1. Ge-I, Y_Ge center, at the measured lattice, charge +1, atom: Y with 10 Ge at 2.69 to 3.65 Å, part of the defect: PBEsol ΔSCF on r2SCAN geometries (remark: such values missed their lab check, which had only other elements; one k-point can split like atoms by about 0.3 eV; less sure, as charge may have moved towards the hole) Y 3d BE shift referenced to the yttrium-on-germanium defect with charge -1 -0.47 eV